First-principles data

HSE predicts that an interstitial H atom near the interface of HfO₂ with GaN(0001) (2.4 Å into the GaN from interface 2, the N face, (000-1), of GaN against HfO2, bonded to 1 N at charge +1, bonded to 3 Ga at charge -1) (remark: one site in one model; one charge is only metastable; its depth differs with its charge; this method missed its lab check; includes rebonding) has an optical (vertical) defect level for charge 0 → +1, referenced to the valence band edge of GaN of -0.08 eV, a relaxation energy after the vertical transition from charge 0 to +1 of 5.63 eV and a mass-weighted atomic displacement on charge capture or emission, ΔQ (+1/0) of 7.9 amu^½ Å.